Crystal	Space group	Functional	Result
neptunium silicide Np3Si2	P4/mbm	r2SCAN meta-GGA	magnetisation 1.33 T; spin polarisation at Fermi level 56 %
barium manganese fluoride Ba2Mn2F11	P3_2	r2SCAN+U	magnetisation 0.37 T
Rb2PdPu3O12	R-3	r2SCAN+U	magnetisation 0.22 T
Sc-Zr-Co compound ScZr2Co3	P-3m1	r2SCAN meta-GGA	magnetisation 0.26 T; spin polarisation at Fermi level 59 %